crystal	symmetry	case	theory	remark	result
HfO2/SiO2 on Si(001) (model 2)	-	O atom (bonded to 2 Si at 1.63 to 1.67 Å with an angle of 130°; 3.3 Å from the defect's centre; 1.1 Å into the amorphous SiO2 from the Si/SiO2 interface at the channel's lower face) at a Si dangling bond (backed by three Si) (charge 0; spin moment 1 μB; 0.6 Å into the Si from the Si/SiO2 interface at the channel's lower face) in a stack	r2SCAN ΔSCF on HSE06 geometries	atoms' shifts narrowly missed their lab check; one small model of the interface; the mean of any spin-split line	O 1s XPS chemical shift from the mean line inside the amorphous SiO2 on the top face of the channel in the defect-free stack -1.05 eV
4-layer stack of WSi2N4 in AbBcBbA BcCaCcB AbBcBbA BcCaCcB stacking	-	stacking sequence read from the bottom up, capital letters denote anions	r2SCAN+rVV10	-	in-plane lattice constant held at the single-layer value 2.895 Å
oxygen vacancy (V_O) close to the interface between amorphous SiO2 and amorphous InGaZnO4	-	a-InGaZnO4 side, 2.2 Å from interface 1, local coordination 1 Ga + 1 In + 1 Zn, Fermi level at the valence band maximum of a-InGaZnO4, O2 molecule reference	DFT (r2SCAN)	one site in one model; a lower structure may be missing; not checked against measurements	ΔH_f (q = +2) 0.69 eV
hexafluoroacetylacetone (enol) adsorbed on a free monolayer of MoS2	-	associative (non-dissociative) adsorption at 0.72 nm⁻²	r2SCAN+rVV10	-	substrate deformation energy E_def,sub 0.00 eV; ΔE_def of the adsorbate 0.02 eV; interaction energy of the deformed adsorbate and surface -0.60 eV; nonlocal dispersion component of E_ads -0.45 eV
hydroxylated rutile SnO2(110), with 4.7 terminal OH and 4.7 bridging OH per nm², after adsorbing 0.8 HF per nm²	-	reaction HF(g) → HF(surface, split or whole), in-plane supercell area: 1.29 nm2	rev-vdW-DF2//r2SCAN+rVV10	not checked against measurements; sensitive to the slab's thickness	mean reaction energy between zero coverage and this coverage -0.79 eV
the Si vacancy on Si-terminated MnP-type IrSi(011)	-	ideal cut, lowest-energy termination	DFT (r2SCAN)	not checked against measurements; the perfect crystal would probably distort at 0 K; a lower path may exist; the crystal distorts easily, so it may depend on the cell	hop-rate prefactor along [100] (Vineyard, harmonic approximation) 75 THz; absolute value of the imaginary vibrational frequency at the transition state, along [100] 2.7 THz
SnOF + F⁺ + 2e⁻ channel in the electron ionization of gas-phase SnOF2	-	-	CCSD(T)//ωB97X-D3(BJ)	not checked against measurements	0 K thermochemical threshold energy 21.20 eV
2H-AlN	-	Si–Ge complex (SiAl–GeAl), lowest-energy configuration for each charge state	DFT (r2SCAN)	the pair may not be bound; not checked against measurements	charge-state +2 relaxation volume, Fermi level pinned to the valence band edge -1.8 Å³; relaxation volume at charge +2, Fermi level at the bottom of the conduction band 11.7 Å³; dE_f/dε_∥ ((001) biaxial strain, tension positive, charge state +2, E_F = E_VBM) 253 meV/%; strain derivative of the defect formation energy for uniaxial stress along [100] (tensile strain positive), charge state +2, E_F at the VBM, minimum over defect orientations 90 meV/%; max. dE_f/dε over orientations (uniaxial stress ∥ [100], tensile ε > 0, q = +2, E_F = E_VBM) 91 meV/%
solid In(C5H10NOS)3 (C5H10NOS has SMILES CCN(CC)C(=O)[S-])	-	2 formula units per primitive cell of the P-1 molecular crystal	r2SCAN-D4//rev-vdW-DF2	the same calculation in rev-vdW-DF2 missed its lab check on differences between like compounds	electronic energy change on sublimation (no vibrational terms) 169.6 kJ/mol; latent heat of sublimation at 298 K 165.3 kJ/mol; D4 vdW part of the vibrationless sublimation energy 100.0 kJ/mol
amorphous In-Ga-Zn oxide (In:Ga:Zn = 1:2:1)	-	O atom (neighbours Ga at 1.94 Å (which has 5 O), Zn at 2.05 Å (4 O), Zn at 2.15 Å (4 O), In at 2.34 Å (6 O); 2.47 Å from the defect) at interstitial H (charge 0; as H on metal; nearest metals Zn at 1.7 Å, Ga at 2.5 Å, Ga at 2.8 Å, Ga at 2.9 Å and In at 2.9 Å)	LAK on r2SCAN geometries	a learned potential made the glass; this form is never the stable one in HSE06	isotropic ¹⁷O hyperfine constant a_iso -35.1 MHz; principal value of A(¹⁷O) with the smallest magnitude -15.9 MHz; intermediate-magnitude ¹⁷O A-tensor principal component -16.1 MHz; oxygen-17 principal hyperfine parameter A of largest magnitude -73.2 MHz
wurtzite AlN with La on 8.33% of the cation sites	-	stress-free, one quasi-random Al44La4N48 cell, single domain	r2SCAN+rVV10	not checked against measurements	elastic constant C11 337 GPa; elastic constant C12 137 GPa; elastic constant C13 109 GPa; elastic constant C33 337 GPa; elastic constant C44 98 GPa
the gas-phase dissociative electron attachment e⁻ + SeO2Br2 → SeOBr2⁻ + O	-	-	r2SCAN-D4//ωB97X-D3(BJ)	not checked against measurements	0 K thermochemical threshold energy -0.67 eV
the gas-phase dissociative electron attachment e⁻ + SiCl2(OH2) → SiCl2⁻ + H2O	-	-	PBE0-D3(BJ)//ωB97X-D3(BJ)	not checked against measurements	0 K thermochemical threshold energy -0.81 eV
adsorbed layer of Si atoms on Co(0001)	-	periodic surface cell of 0.85 square nanometres	optB88-vdW//rev-vdW-DF2	not checked against measurements; at best metastable in rev-vdW-DF2	ΔE_f per adsorbate at 16.5 nm^-2 vs. SiH4(g) and H2(g), mean -0.45 eV
α-cristobalite SiO2(101) with 4.9 single silanols per nm²	-	band of the N-C stretch of CH2 bonded to C and N (mixed with the N-C stretch of CH3 bonded to N; skeletal bend at Hf bonded to three N and two O; the higher in wavenumber of 2 such; one mode per cell) at the reacting site after the step O-H* + Hf(NEtMe)4 → O-Hf(NEtMe)3* + HNEtMe, 1.6 nm² cell	rev-vdW-DF2	the product may have lower forms	mean internuclear distance r of the bonds taking part in the stretch 1.465 Å
Au	Fm-3m, #225	P substitutional (PAu)	RPBE	not checked against measurements	formation energy relative to the most stable P site 0.00 eV